* melt-quenched amorphous InGaZnO4 (quench rate 270 K/ps), In atom (neighbours O at 2.07, 2.12, 2.16 and 2.28 Å; H at 1.92 Å; nearest metal Ga at 3.11 Å; 1.92 Å from the defect) at an O vacancy holding one H (charge +1; as H on metal; the missing O was bonded to 2 In and 2 Zn; nearest metals In at 1.9 Å, In at 2.4 Å, Zn at 2.8 Å, Zn at 2.8 Å and Zn at 3.0 Å): r2SCAN meta-GGA (remark: such values missed their lab check, which had only other elements; a learned potential made the glass) quadrupole coupling C_Q of ¹¹⁵In 244 MHz, field-gradient asymmetry η 0.38